First-principles data

the reaction Ti(N(CH3)2)2Cl2* → Ti(N(CH3)2)Cl2* + N(CH3)2* on Al-terminated Al3Ti(110) precovered with 8.6 Cl per nm², 1.4 nm² cell; rev-vdW-DF2 (remark: this method missed its lab check on clean surfaces' barriers; the surface itself rearranges; the program warned about an electronic state; may include a further rebuilding of the surface; the layer is metastable; only an estimate, as no saddle converged; it binds differently on the clean surface); transition-state destabilisation relative to the clean surface, both energies referenced to the gas (positive = less stable) 4.37 eV